First-principles data

Task: estimate the r2SCAN+rVV10 result for amorphous HfO₂-ZrO₂-Al₂O₃-La₂O₃ (molar ratio 60:28.9:8.3:2.8) (remark: a learned potential made the glass).
Answer: electronic dielectric constant 4.24 and static dielectric constant 18.8

Q: What does r2SCAN+rVV10 give for amorphous C₆₂H₈N₁₆Si₁₄ (2.370 g/cm3) (remark: a learned potential made the glass)?
A: The Young's modulus is 201.918 GPa, the mean coordination is 3.191, the mean bond length is 1.570 Å, the formation energy is 0.152 eV/atom and the pressure is 0.307 GPa.